Computed values

At the r²SCAN ΔSCF on r²SCAN+rVV10 geometries level, a surface Al atom (bonded to 5 O, and to Br of the adsorbate; 2.0 Å below the adsorbate-free surface's top heavy atom) beside intact adsorbed HfBr4 on amorphous Al2O3 bearing 7.2 OH groups per square nanometer (coverage 0.90 × 10¹⁴ cm⁻²) (remark: its lab check passed, but had no case like this; one small patch, and a learned potential made the glass; the surface is metastable, as it has a lower form; its calibration, in a metal, may not carry over; a bond of the surface opens) shows a core-level Al 2p3/2 binding energy (from the vacuum level of the adsorbate-free surface, calibrated to one measured line) of 79.72 eV. According to RPBE ΔSCF on r²SCAN+rVV10 geometries, a surface Al atom (bonded to 6 Ru and 4 Al, and to Ta of the adsorbate; level with the adsorbate-free surface's top heavy atom) beside intact adsorbed TaF5 on bare RuAl(110) surface (coverage 1.00 × 10¹⁴ cm⁻²) (remark: its lab check passed, but had no case like this; its calibration, in a metal, may not carry over) has a core-level Al 2p3/2 binding energy (from the Fermi level, calibrated to one measured line) of 71.90 eV. At the r²SCAN ΔSCF on r²SCAN+rVV10 geometries level, a surface Al atom (bonded to 6 Ni and 4 Al, and to F of the adsorbate; 0.1 Å above the adsorbate-free surface's top heavy atom) beside intact adsorbed TiF4 on bare NiAl(110) (coverage 1.08 per nm²) (remark: its lab check passed, but had no case like this; its calibration, in a metal, may not carry over) shows a core-level Al 2p3/2 binding energy (from the Fermi level, calibrated to one measured line) of 72.99 eV. According to PBEsol ΔSCF on r²SCAN+rVV10 geometries, a surface Al atom (bonded to 7 Al, and to Cl and Mo of the adsorbate; 0.3 Å above the adsorbate-free surface's top heavy atom) beside the adsorbed product of the step MoCl5 → MoCl4* + Cl* on clean Al(111) surface (coverage 0.91 × 10¹⁴ cm⁻²) (remark: its lab check passed, but had no case like this; the product may have lower forms) has a core-level Al 2p3/2 binding energy (from the Fermi level, calibrated to one measured line) of 73.19 eV and a core-level Al 2p3/2 binding-energy shift (relative to the substrate's own line) of 0.55 eV. At the PBEsol ΔSCF on r²SCAN+rVV10 geometries level, a surface Al atom (bonded to 3 N, and to Cl of the adsorbate; 1.7 Å below the adsorbate-free surface's top heavy atom) beside reacted AlMe2Cl (split into C2H6Al (on Al and F) and Cl (on Al)) on partially F-terminated AlN(0001) (three F to every four top Al atoms) (coverage 1.00 × 10¹⁴ cm⁻²) (remark: its lab check passed, but had no case like this; the slab has an unscreened polarization field; the slab's own field lowers the top's lines by roughly 0.55 eV against the substrate's; its calibration, in a metal, may not carry over; other products may be lower) shows a core-level Al 2p3/2 binding energy (from the vacuum level of the adsorbate-free surface, calibrated to one measured line) of 79.75 eV.